## SnLi2N2 (#164), (10-11) slab, thickness t = 7.6 Å
revTPSS results
remark: doubtful: it includes the strain energy of another functional's geometry
γ_surf: 0.9 J/m^2

## nantokite (CuCl), (110) slab, thickness t = 16.8 Å
DFT-PBE results
remark: doubtful: it includes the strain energy of another functional's geometry
γ_surf: -0.5 J/m^2

## CsCl-type AlRh, (110) slab, thickness t = 17.0 Å
DFT-PBE results
γ_surf: 1.8 J/m^2

## TaNbP2 (Imm2), (100) surface, 6.6 Å film
DFT-PBE results
γ_surf: 2.4 J/m^2

## rock-salt KCl (#225), (001) slab, thickness t = 12.5 Å
DFT-PBEsol results
γ_surf: 0.1 J/m^2
measured: surface energy 0.11 J/m² ((001) face, extrapolated to 0 K, cleavage or contact angle)

## AgLiCl2 (R-3m), (10-10) surface, 7.5 Å film
PET-MAD-S 1.6 (machine-learned potential) results
γ_surf: 0.4 J/m^2

## Mn2SiGe (#4), (100) slab, thickness t = 4.6 Å
DFT-PBEsol results
γ_surf: 1.9 J/m^2

## MoHfN2 (#187), (11-20) slab, thickness t = 6.0 Å
DFT-r2SCAN results
remark: doubtful: it includes the strain energy of another functional's geometry
γ_surf: 1.8 J/m^2

## ZrTiC2 (Pmmn), (010) surface, 9.0 Å film
DFT-PBE results
remark: doubtful: it includes the strain energy of another functional's geometry
γ_surf: 1.5 J/m^2

## AlGa2In3P6 (#5), (100) slab, thickness t = 6.0 Å
DFT-PBE results
remark: doubtful: it includes the strain energy of another functional's geometry
γ_surf: 0.7 J/m^2

## TiHfCSi (#26), (010) slab, thickness t = 9.6 Å
PET-MAD-S 1.6 (machine-learned potential) results
γ_surf: 2.1 J/m^2

## Ta2BP (R-3m), (11-20) surface, 6.7 Å film
DFT-PBE results
remark: doubtful: it includes the strain energy of another functional's geometry
γ_surf: 2.5 J/m^2

## Pt2Si3 (P63/mmc), (0001) surface, 6.1 Å film
DFT-PBE results
γ_surf: 1.1 J/m^2

## orthorhombic NiGe (#62), (100) slab, thickness t = 8.0 Å
DFT-PBEsol results
γ_surf: 2.0 J/m^2

## cinnabar-type CdTe, (10-10) slab, thickness t = 9.3 Å
DFT-PBE results
γ_surf: 0.3 J/m^2

## Cd3SSeTe (Cm), (010) surface, 8.7 Å film
Stillinger-Weber (force field) results
γ_surf: 0.7 J/m^2

## BiInIr (#216), (110) slab, thickness t = 4.6 Å
PET-OMAD-S (machine-learned potential) results
γ_surf: 0.8 J/m^2

## brookite TiO2 (Pbca), (010) surface, 9.3 Å film
rigid-ion Morse (force field) results
γ_surf: 2.0 J/m^2
measured: TiO2 (brookite, Pbca): mean surface energy 1 J/m² (calorimetry)

## YScO3 (#12), (100) slab, thickness t = 11.6 Å
DFT-PBEsol results
γ_surf: 0.9 J/m^2

## TiAgGe (#189), (10-10) slab, thickness t = 11.7 Å
DFT-PBE results
γ_surf: 1.3 J/m^2

## TiGeSi (Fdd2), (010) surface, 6.4 Å film
CHGNet 0.3.0 (machine-learned potential) results
γ_surf: 0.9 J/m^2

## AlGaAsSb (#156), (11-20) slab, thickness t = 8.4 Å
DFT-PBE results
remark: doubtful: it includes the strain energy of another functional's geometry
γ_surf: 0.4 J/m^2

## antifluorite Mg2Si, (110) slab, thickness t = 4.5 Å
RPBE results
remark: doubtful: it includes the strain energy of another functional's geometry
γ_surf: 0.7 J/m^2

## delafossite InAgO2, (11-20) slab, thickness t = 6.6 Å
optB88-vdW results
remark: doubtful: it includes the strain energy of another functional's geometry
γ_surf: 1.1 J/m^2

## costibite CoSbS, (100) slab, thickness t = 7.2 Å
DFT-PBEsol results
γ_surf: 1.3 J/m^2

## FeMn (#123), (110) slab, thickness t = 5.1 Å
DFT-PBEsol results
remark: doubtful
γ_surf: 4.0 J/m^2

## MoTiN2 (#164), (10-10) slab, thickness t = 9.8 Å
DFT-PBE results
remark: doubtful: it includes the strain energy of another functional's geometry
γ_surf: 1.9 J/m^2

## TiTaCN (R3m), (11-20) surface, 9.2 Å film
SevenNet-0 (machine-learned potential) results
γ_surf: 2.4 J/m^2

## CdSnSbBi (R3m), (11-20) surface, 4.7 Å film
DFT-PBEsol results
γ_surf: 0.3 J/m^2

## Pb2Ru (#136), (100) slab, thickness t = 10.1 Å
PET-OMAD-S (machine-learned potential) results
γ_surf: 1.0 J/m^2

## wurtzite InP (P63mc), (11-20) surface, 6.3 Å film
DFT-r2SCAN results
γ_surf: 0.7 J/m^2
measured: InP (F-43m): surface energy 0.86 J/m² (single crystal, (110) face, indentation bend fracture)

## TiSrBaO4 (#107), (100) slab, thickness t = 9.8 Å
revPBE results
remark: doubtful: it includes the strain energy of another functional's geometry
γ_surf: 0.7 J/m^2